| Compound | Symmetry | Theory | Result |
|---|---|---|---|
| half-Heusler UPtSn | - | hybrid DFT (HSE06) | calculated smallest direct gap 0.66 eV |
| V₂AsTe₃I | P3m1 | r2SCAN+D4 | ΔEf -0.4 eV per atom |